Calculated properties

| crystal | space group | case | functional | remark | result |
|---|---|---|---|---|---|
| SrIrGe2 | R-3m | +1.5% biaxial strain in the (0001) plane | DFT-PBEsol | - | density of electronic states g(E) within roughly 0.2 eV on either side of the Fermi level 0.659 states/eV per atom; mean Fermi velocity ⟨vF⟩ 4.035 10⁵ m/s; total energy per atom referenced to zero strain 6.196 meV atom⁻¹; ⟨σ∥⟩ (tension positive) 3.194 GPa |
| Sc₂SnC | #166 | - | DFT-r2SCAN | - | density of electronic states g(E) within roughly 0.2 eV on either side of the Fermi level 0.344 states/eV per atom; mean Fermi velocity ⟨vF⟩ 5.503 10⁵ m/s; direction-averaged Drude plasma frequency 4.764 eV; directionally averaged resistivity–mean free path product 17.78 10⁻¹⁶ Ω m²; ρ0λ within the basal plane 13.49 10⁻¹⁶ Ω m² |
| YCuNiP₂ | #119 | - | BLYP | - | density of electronic states g(E) within roughly 0.2 eV on either side of the Fermi level 0.477 states/eV per atom |
| SrMgPd2 | R-3m | - | r²SCAN+SOC | - | density of electronic states g(E) within roughly 0.2 eV on either side of the Fermi level 0.404 states/eV per atom; mean Fermi velocity ⟨vF⟩ 5.953 10⁵ m/s |
| NbTaAl2 | Cmmm | - | DFT-PBEsol | - | density of electronic states g(E) within roughly 0.2 eV on either side of the Fermi level 0.466 states/eV per atom; mean Fermi velocity ⟨vF⟩ 4.745 10⁵ m/s; direction-averaged Drude plasma frequency 5.479 eV; directionally averaged resistivity–mean free path product 11.69 10⁻¹⁶ Ω m² |
| ErFe2Si2 | I4/mmm | -2% biaxial strain in the (001) plane | DFT-PBEsol | doubtful | density of electronic states g(E) within roughly 0.2 eV on either side of the Fermi level 2.084 states/eV per atom; total energy per atom referenced to zero strain -13.48 meV atom⁻¹ |
| FePd₂Cu | #123 | - | r²SCAN+rVV10 | - | density of electronic states g(E) within roughly 0.2 eV on either side of the Fermi level 0.563 states/eV per atom; mean Fermi velocity ⟨vF⟩ 5.127 10⁵ m/s; spin polarization ratio near the Fermi energy -55.61 %; highest spin magnetic moment among all atomic sites 3.348 Bohr magnetons |
| Au₂Al | #12 | - | DFT-r2SCAN | - | density of electronic states g(E) within roughly 0.2 eV on either side of the Fermi level 0.235 states/eV per atom |
| In₄AlP₄Bi | #44 | - | DFT-PBEsol | - | density of electronic states g(E) within roughly 0.2 eV on either side of the Fermi level 0.066 states/eV per atom; VRH shear modulus G 23.13 GPa; modulus of elasticity (Hill average) 61.65 GPa; polycrystalline Poisson's ratio ν (Hill average) 0.333; polycrystalline longitudinal sound velocity 4.230 km s⁻¹; vt (polycrystal) 2.118 km s⁻¹ |
| LiBaN | #131 | on the lattice of LiSrN | DFT (LDA) | - | density of electronic states g(E) within roughly 0.2 eV on either side of the Fermi level 0.105 states/eV per atom |
| BaAg₂Sn | #166 | - | r²SCAN+SOC | - | density of electronic states g(E) within roughly 0.2 eV on either side of the Fermi level 0.290 states/eV per atom; mean Fermi velocity ⟨vF⟩ 7.432 10⁵ m/s |
| AgPt₅ | #123 | on the lattice of AgAl5 | r²SCAN+SOC | - | density of electronic states g(E) within roughly 0.2 eV on either side of the Fermi level 1.239 states/eV per atom |
| Hf2NbSb | P4/mmm | - | SCAN+rVV10 | - | density of electronic states g(E) within roughly 0.2 eV on either side of the Fermi level 0.619 states/eV per atom; mean Fermi velocity ⟨vF⟩ 4.414 10⁵ m/s |
| Mg₃CuGa₃Ge₂ | #189 | - | rVV10 | - | density of electronic states g(E) within roughly 0.2 eV on either side of the Fermi level 0.352 states/eV per atom |
| MgHfNi₂ | #225 | - | AM05 | - | density of electronic states g(E) within roughly 0.2 eV on either side of the Fermi level 0.658 states/eV per atom; mean Fermi velocity ⟨vF⟩ 5.149 10⁵ m/s; VRH shear modulus G 58.69 GPa; modulus of elasticity (Hill average) 154.1 GPa; stiffness matrix element C11 193.7 GPa; stiffness matrix element C12 108.5 GPa |
| CdSn₂As₂ | #166 | - | LAK | - | density of electronic states g(E) within roughly 0.2 eV on either side of the Fermi level 0.263 states/eV per atom |
| Pt3Au2 | P-3m1 | +2% biaxial strain in the (11-20) plane | LDA (VWN) | - | density of electronic states g(E) within roughly 0.2 eV on either side of the Fermi level 0.964 states/eV per atom |
| Sr₄Zn | #221 | on the lattice of Sr4Ag | WC | doubtful | density of electronic states g(E) within roughly 0.2 eV on either side of the Fermi level 1.018 states/eV per atom |
| Pb₄CGe₃ | #115 | -3% biaxial strain in the (001) plane | DFT-HSE06 | - | density of electronic states g(E) within roughly 0.2 eV on either side of the Fermi level 0.177 states/eV per atom; total energy per atom referenced to zero strain 13.01 meV atom⁻¹; ⟨σ∥⟩ (tension positive) -2.494 GPa |
| InSn | #123 | - | optB88-vdW | - | density of electronic states g(E) within roughly 0.2 eV on either side of the Fermi level 0.533 states/eV per atom; mean Fermi velocity ⟨vF⟩ 10.64 10⁵ m/s |
| CaCuO₂ | #123 | - | rev-vdW-DF2 | - | density of electronic states g(E) within roughly 0.2 eV on either side of the Fermi level 0.180 states/eV per atom; mean Fermi velocity ⟨vF⟩ 6.640 10⁵ m/s |
| Na₅Sn₂ | #166 | - | DFT-r2SCAN | - | density of electronic states g(E) within roughly 0.2 eV on either side of the Fermi level 0.256 states/eV per atom |
| Sn₂Ge₄SiC | #42 | - | DFT-PBEsol | - | density of electronic states g(E) within roughly 0.2 eV on either side of the Fermi level 0.051 states/eV per atom |
| Cu₅ZnAl₂ | #65 | - | rSCAN | - | density of electronic states g(E) within roughly 0.2 eV on either side of the Fermi level 0.199 states/eV per atom |
| Ba₂AuCuP₂ | #187 | - | DFT (LDA) | - | density of electronic states g(E) within roughly 0.2 eV on either side of the Fermi level 0.162 states/eV per atom |
| RhIn₂ | #140 | - | DFT-HSE06 | doubtful | density of electronic states g(E) within roughly 0.2 eV on either side of the Fermi level 0.408 states/eV per atom |
| PdInAgCu | #99 | - | MS-PBEl | - | density of electronic states g(E) within roughly 0.2 eV on either side of the Fermi level 0.326 states/eV per atom; mean Fermi velocity ⟨vF⟩ 8.617 10⁵ m/s |
| hcp Mg | #194 | -2.4% uniaxial strain along [11-20] | DFT-HSE06 | - | density of electronic states g(E) within roughly 0.2 eV on either side of the Fermi level 0.366 states/eV per atom; mean Fermi velocity ⟨vF⟩ 10.29 10⁵ m/s |
| Hf₂CrIn | #123 | - | HSE03+SOC | - | density of electronic states g(E) within roughly 0.2 eV on either side of the Fermi level 0.408 states/eV per atom; mean Fermi velocity ⟨vF⟩ 4.016 10⁵ m/s |
| HfZrSi | P4/nmm | on the lattice of HfTiSi | DFT (LDA) | - | density of electronic states g(E) within roughly 0.2 eV on either side of the Fermi level 0.473 states/eV per atom |
| Au₂ZrAl | #123 | on the lattice of Au2AgAl | DFT-r2SCAN | doubtful | density of electronic states g(E) within roughly 0.2 eV on either side of the Fermi level 0.614 states/eV per atom; mean Fermi velocity ⟨vF⟩ 5.618 10⁵ m/s |
| Zr₂Al | #140 | on the lattice of Zr2Si | AM05 | - | density of electronic states g(E) within roughly 0.2 eV on either side of the Fermi level 0.992 states/eV per atom |